We ran HSE on the silicon-bismuth pair (Siᵢ–Bi_Si) in Si (total magnetization (μB): 1 for q = +2, 0 for q = +1, metastable minimum for q = +2) (remark: one charge is never the lowest (negative U); the pair isn't bound at some charges; one vibration describes it poorly; such barriers missed their lab check, and real ones can be far lower) and found that its Marcus capture barrier (electron capture at charge +2) is 0.28 eV, its classical capture barrier from the configuration-coordinate curves (hole capture at charge +1) is 0.05 eV and its Marcus capture barrier (hole capture at charge +1) is 0.06 eV.
When a C atom (bonded to 2 H, N and C; one of 3 alike) of intact adsorbed Hf(NEtMe)4 on pristine tungsten (110) substrate (surface coverage 0.67 nm⁻²) is calculated with r2SCAN on r2SCAN+rVV10 geometries, the Bader charge of C (ground state) is 0.28 e, the Bader charge of C (with the core hole, counting its charge) is -0.78 e, the adsorbate's gain of Bader electrons with the core hole (which overstates the charge transfer) is 0.58 and the range of the initial-state C 1s shifts over the like atoms (highest less lowest) is 0.31 eV.
When a C atom (in C5H5Mg; bonded to H and 2 C, and to Si of the surface; one of 2 alike) of reacted MgCp2 (split into C5H5Mg (on N and Si) and C5H5 (on Si)) on β-Si₃N₄ (0001) surface without adsorbates (surface coverage 0.67 nm⁻²) is calculated with PBEsol ΔSCF on r2SCAN+rVV10 geometries (remark: its lab check passed, but had no case like this; the surface is metastable, as it has a lower form; other products may be lower), the core-level C 1s binding energy (from the vacuum level of the adsorbate-free surface, calibrated to one measured line) is 290.25 eV.
When arsenic substituting for indium (As_In) in tetragonal AlInP₂ [P-4m2] (μi = μi(pure element) for every species) is calculated with rev-vdW-DF2 with HSE06 band edges (remark: not checked against measurements), the formation energy with Fermi level in mid gap is 1.71 eV and the most stable charge with Fermi level in mid gap is 0.00 e.
We ran LAK on r2SCAN geometries on an O atom (bonded to 1 In, 1 Ga and 2 Zn; 3.07 Å from the defect) at an O vacancy holding one H (charge +1; as H on metal; the missing O was bonded to 2 In and 1 Ga; nearest metals In at 1.9 Å, In at 2.1 Å, Ga at 2.8 Å, Zn at 3.3 Å and Ga at 3.4 Å) in amorphous 1:3:2 indium-gallium-zinc oxide (remark: such values missed their lab check; a learned potential made the glass; the sign means little, as η is near 1) and found that its quadrupole coupling C_Q of ¹⁷O is -2.95 MHz.
We ran r²SCAN on a Zn atom (neighbours O at 1.93, 1.99, 2.15 and 2.38 Å; H at 1.68 Å; nearest metal Zn at 2.62 Å; 1.68 Å from the defect) at an O vacancy holding two H (charge 0; as two H on metals; the missing O was bonded to 2 In and 2 Zn; nearest metals In at 2.1 Å, Zn at 2.2 Å, Zn at 2.4 Å, In at 2.8 Å and Zn at 3.0 Å) in amorphous In-Zn oxide (In:Zn = 1:2) (remark: such values missed their lab check; a learned potential made the glass; includes a lasting rearrangement of the glass) and found that its quadrupole coupling C_Q of ⁶⁷Zn is -19.3 MHz and its field-gradient asymmetry η is 0.43.
We ran r2SCAN on HSE06 geometries on Mg on Hf's site next to N on O's site in HfZrO4 [Pc] (polar orthorhombic phase, Hf and Zr in alternate (001) planes, charge +2, spin 1/2, on the O site with 2 Hf and 1 Zr at a mean 2.11 Å, about C1 symmetry, nucleus: O with 1 N at 1.36 Å, 2 Zr at 2.25 to 2.40 Å and 1 Mg at 2.33 Å, 1.36 Å from the atom with the most spin) and found that its quadrupole coupling eQVzz/h of ¹⁷O is -12.6 MHz and its net spin on the atom (in its Voronoi cell) is 0.132 electrons.
We ran LAK on r2SCAN geometries on CdTe (F-43m) with Sb replacing 6.25% of the Te atoms (9.0×10²⁰ cm⁻³) (non-SOC calculation, ordered array of charge-neutral dopants, undoped r2SCAN+rVV10 cell parameters) (remark: not checked against measurements) and found that its shift of the valence band edge on doping (aligned at the host's cores) is 0.238 eV, its spectral weight kept by the valence band edge is 82 %, its share of the valence band edge on Sb is 19 %, its shift of the conduction band edge on doping (aligned at the host's cores) is 0.108 eV, its spectral weight kept by the conduction band edge is 99 % and its share of the conduction band edge on Sb is 3.2 %.
When (111) cleavage with Pd replacing Ir atoms at the fracture plane in cubic Ir [Fm-3m] (3.91 Pd atoms/nm² (1 per 4 primitive surface cells), charge-neutral supercell, cleaved between atomic layers 2.22 Å apart) is calculated with r²SCAN, the rigid separation energy (at a rigid opening of 0.25 Å) is 0.513 J/m², the rigid separation energy (at a rigid opening of 0.45 Å) is 1.261 J/m², the rigid separation energy (at a rigid opening of 0.65 Å) is 2.018 J/m², the rigid separation energy (at a rigid opening of 0.9 Å) is 2.825 J/m², the rigid separation energy (at a rigid opening of 1.4 Å) is 3.873 J/m² and the rigid separation energy (at a rigid opening of 2.2 Å) is 4.545 J/m².
We ran r2SCAN on r2SCAN+rVV10 geometries on a C atom (in C6H14N; bonded to 3 H and C; one of 4 alike) of the adsorbed product of the step SiH3(NiPr2) → SiH3* + NiPr2* on clean (110) surface of GaAs (surface coverage 0.74 nm⁻²) (remark: the product may have lower forms) and found that its Bader charge of C (ground state) is -0.01 e, its Bader charge of C (with the core hole, counting its charge) is -1.09 e, its adsorbate's gain of Bader electrons with the core hole (which overstates the charge transfer) is 0.21 and its range of the initial-state C 1s shifts over the like atoms (highest less lowest) is 0.18 eV.
When the reaction O-MoF5* + H2O → O-MoF4(OH)* + HF (co-reactant's ligand exchange; following O-H* + MoF6 → O-MoF5* + HF; the grafted Mo is bonded to one O and one OH of the surface) on amorphous InGaZnO₄ with 6.9 OH groups per square nanometer (1.16 nm² slab cell) is calculated with r2SCAN+rVV10 (remark: one patch of a glass that a learned potential made), the zero-point correction to the adsorption energy before reaction is 0.10 eV and the zero-point correction to the reaction energy (from the separated reactants to the separated products) is -0.01 eV.
When an O vacancy with added H near the interface of SiO2 on the polar faces of 4H-SiC (0.7 Å into the amorphous SiO2 from interface 2, the C face, (000-1), of 4H-SiC against SiO2) is calculated with TASK (remark: one site in one model; the same calculation in HSE06 missed its lab check), the transition level above valence band of 4H-SiC (+1/0) is 1.10 eV and the transition level above valence band of 4H-SiC (0/-1) is 2.31 eV.
We ran ωB97M-V/SMD//B3LYP-D4 on aqueous germanium–germanium bond oxidation in the GeH₂(GeH₃)–GeH₃ cluster model of Ge with HO₂⁻ as the oxidant (oxidation by a one-step mechanism, 1 mol dm⁻³ etchant, 6 explicit water molecules added) (remark: this method missed its lab check; probably too high, as this functional overestimates saddles with a long O-O bond) and found that its electronic energy of the transition state relative to the separated reactants (2 Ge-O bonds form, Ge-Ge breaks and O-O breaks) is 69.9 kJ/mol.
We ran RPBE on r2SCAN geometries on the recoil ejection of SiF from the surface of α-quartz SiO₂(0001), initially bare and closed by siloxane bridges, with 0.7 HF per nm² added (center-of-mass impulse on SiF along the outward normal, with its Si atom 1.52 Å below the highest atom and 3 Si-O bonds to the substrate, cell area 1.44 nm², T = 0 K) (remark: not checked against measurements) and found that its frozen-atom removal energy (to take neutral SiF far away with every atom frozen) is 14.60 eV.
We ran r2SCAN on HSE06 geometries on the hydrogen-aluminum pair (Hᵢ–Al_Ti) in rutile TiO₂ [P4₂/mnm] (charge +1, spin 1/2, about C1 symmetry, nucleus: H with 1 O at 0.98 Å, part of the defect, 2.89 Å from the atom with the most spin) and found that its isotropic ¹H hyperfine coupling a is 0.31 MHz, its axial ¹H hyperfine coupling b (A∥ = a + 2b) is 2.38 MHz and its net spin on the atom (in its Voronoi cell) is 0.000 electrons.
When molybdenum in an interstitial position (Moᵢ) in alpha-Al₂O₃ [R-3c] (total magnetization (μB): 1 for q = -1, 0 for q = -2) is calculated with HISS (remark: one charge is never the lowest (negative U)), the mass-weighted displacement ΔQ between the charge states (-1/-2) is 1.21 amu^½ Å and the largest displacement of an atom between the charge states (-1/-2) is 0.08 Å.